Simulation summary

Q: What does r²SCAN+rVV10 give for EtOH adsorbed on amorphous InGaZnO4 with 6.9 OH per nm² (coverage 0.86 per nm², intact) (remark: one small patch, and a learned potential made the glass; the surface is metastable, as it has a lower form)?
A: The closest bonding distance of adsorbate O to surface Ga is 2.19 Å, the closest H···O hydrogen-bonding contact from adsorbate O-H to the acceptor O is 1.64 Å, the maximum adsorption-induced O–H bond length change is 0.038 Å and the maximum adsorption-induced C–O bond length change is 0.012 Å.

Q: What does HISS + one-dimensional multiphonon theory with HSE06 coupling give for an Au–H defect pair (Au_Si–H_i) in diamond cubic Si in Fd-3m, cubic (net spin 1 μB at charge -1 and 0 μB at charge -2) (remark: such values missed their lab check badly, and real capture can be far faster)?
A: The electron capture cross section by direct multiphonon emission at 300 K for the defect in charge state -1 is 3.2e-17 cm².

Task: estimate the harmonic transition-state theory on optB88-vdW//rev-vdW-DF2 result for the reaction CH3NH2* → CH2NH2* + H* on Al-terminated Al3Ta(110) (remark: the same calculation in rev-vdW-DF2 missed its lab check on barriers).
Answer: log₁₀ of the forward rate constant kf (s⁻¹) at 200 °C -3.7, log₁₀ of the forward rate constant kf (s⁻¹) at 300 °C -0.9, log₁₀ of the forward rate constant kf (s⁻¹) at 400 °C 1.1 and common logarithm of the reaction probability per molecule striking the surface from the gas at 300 °C -8.4

Task: estimate the rev-vdW-DF2 result for CpH adsorbed on Si-terminated NbSi2(10-12).
Answer: shortest interfacial C–Nb bond, adsorbate C to surface Nb 2.56 Å, shortest interfacial C–Si bond, adsorbate C to surface Si 1.93 Å and longest C-C bond length in the adsorbate 1.56 Å

Task: estimate the r²SCAN+rVV10 result for GaEt3 adsorbed on amorphous SiO2 with 4.1 Si-CH3 per nm² (coverage 0.69 per nm², intact) (remark: one small patch, and a learned potential made the glass).
Answer: closest bonding distance of adsorbate Ga to surface O 2.44 Å and maximum adsorption-induced Ga–C bond length change 0.025 Å

Task: estimate the vdW-DF2 result for CoCp2 adsorbed on bare NiAl(110) (coverage 1.08 per nm², intact) (remark: the same calculation in r2SCAN+rVV10 missed its lab check).
Answer: E_ads (negative for stable adsorption) -0.76 eV

Q: What does PBE0-D3(BJ)//ωB97X-D3(BJ) give for the gas-phase dissociative ionization e⁻ + GeCl4(NMe3) → GeCl4 + NMe3⁺ + 2 e⁻ (remark: not checked against measurements)?
A: The 0 K thermochemical threshold energy is 7.80 eV.

Task: estimate the r²SCAN+rVV10 result for wurtzite GaN with Mg on 25% of the cation sites and Si on 25% of the cation sites (stress-free, one quasi-random Ga24Mg12Si12N48 cell).
Answer: effective coordination number of Ga 3.9, average bond distance of Ga to its bonded neighbors 1.938 Å, effective coordination number of Mg 3.9, average bond distance of Mg to its bonded neighbors 2.037 Å, effective coordination number of Si 3.7 and average bond distance of Si to its bonded neighbors 1.761 Å